Computed values

According to PBEsol, Er-doped rocksalt GaN with 16.7% of the cation sites substituted (stress-free, Ga40Er8N48 SQS supercell, one configuration) (remark: the same calculation in r2SCAN+rVV10 missed its lab check) has an energy above the wurtzite phase of 598.7 meV per formula unit.

At the r2SCAN+rVV10 level, Lu-doped rocksalt Al0.75Sc0.25N with 4.17% of the cation sites substituted (stress-free, Al34Sc12Lu2N48 SQS supercell, one configuration) (remark: this method missed its lab check) shows an energy above the wurtzite phase of 171.3 meV per formula unit.

According to r2SCAN, zinc blende Al0.83Sc0.17N with Lu on 2.08% of the cation sites (stress-free, one quasi-random Al39Sc8LuN48 cell) (remark: not checked against measurements) has an energy above the wurtzite phase of 76.0 meV per formula unit.

According to r2SCAN, rock salt AlN with Cr on 50% of the cation sites (stress-free, one quasi-random Al24Cr24N48 cell) (remark: the same calculation in r2SCAN+rVV10 missed its lab check; an electronic state is unsure; a structure has almost no gap, so the k-mesh may be too coarse; sensitive to the k-mesh or electronic state) has an energy above the wurtzite phase of -203.7 meV per formula unit.

According to PBEsol, layered hexagonal (held flat) GaN with Zn on 6.25% of the cation sites and compensating vacancies on 2.08% of the N sites (stress-free, one quasi-random Ga45Zn3N47 cell) (remark: not checked against measurements) has an energy above the wurtzite phase of 422.5 meV per formula unit.

At the r2SCAN+rVV10 level, zinc blende ZnO (unstrained) (remark: not checked against measurements) shows an energy above the wurtzite phase of 17.4 meV per formula unit.

According to r2SCAN+rVV10, layered hexagonal GaN co-doped with 6.25 cat% Zn and 2.08 cat% Mo, held flat (stress-free, Ga44Zn3MoN48 SQS supercell, one configuration) (remark: not checked against measurements) has an energy above the wurtzite phase of 428.4 meV per formula unit.

According to r2SCAN+rVV10, Y-doped zinc-blende Ga0.75Sc0.25N (8.33% of cations replaced) (stress-free, Ga32Sc12Y4N48 SQS supercell, one configuration) (remark: not checked against measurements) has an energy above the wurtzite phase of 70.8 meV per formula unit.

According to HSE06 on r2SCAN+rVV10 geometries, layered hexagonal AlN doped with 4.17 cat% B, held flat (stress-free, Al46B2N48 SQS supercell, one configuration) (remark: not checked against measurements) has an energy above the wurtzite phase of 255.1 meV per formula unit.

At the LDA level, layered hexagonal GaN co-doped with 12.5 cat% Ca and 12.5 cat% Si, held flat (stress-free, Ga36Ca6Si6N48 SQS supercell, one configuration) (remark: not checked against measurements) shows an energy above the wurtzite phase of 389.8 meV per formula unit.

At the LDA level, cubic rocksalt (B1) AlN with magnesium and silicon substituting 25% and 25% of the cations, respectively (stress-free, Al24Mg12Si12N48 SQS supercell, one configuration) (remark: the same calculation in r2SCAN+rVV10 missed its lab check) shows an energy above the wurtzite phase of 218.7 meV per formula unit.

According to PBEsol, La-doped rocksalt Al0.75Sc0.25N with 4.17% of the cation sites substituted (stress-free, Al34Sc12La2N48 SQS supercell, one configuration) (remark: the same calculation in r2SCAN+rVV10 missed its lab check) has an energy above the wurtzite phase of 188.8 meV per formula unit.